{"formula": "HoMgNi2As2", "sg": "P6_3/mmc", "xc": "r2SCAN meta-GGA", "remark": "4f levels left out", "theoretical bandgap energy [eV]": 0.0}
{"formula": "pyrite-type zinc diselenide", "xc": "GW (G0W0 from HSE06)", "theoretical bandgap energy [eV]": 1.9}
{"formula": "Ba3Lu2O6", "sg": "I4/mmm", "xc": "r2SCAN meta-GGA", "theoretical bandgap energy [eV]": 2.8}
{"formula": "InSn4Te5", "sg": "R-3m", "xc": "r2SCAN meta-GGA", "theoretical bandgap energy [eV]": 0.0}
{"formula": "BaSi(PO4)2", "sg": "C2/m", "xc": "r2SCAN meta-GGA", "theoretical bandgap energy [eV]": 6.2}
{"formula": "Y2Al3Si2", "sg": "C2/m", "xc": "r2SCAN meta-GGA", "theoretical bandgap energy [eV]": 0.0}
{"formula": "Li2AgF4", "sg": "C2/c", "xc": "HSE06 hybrid DFT", "theoretical bandgap energy [eV]": 2.9}
{"formula": "orthorhombic SiS2", "sg": "Ibam", "xc": "HSE06 hybrid DFT", "theoretical bandgap energy [eV]": 3.8}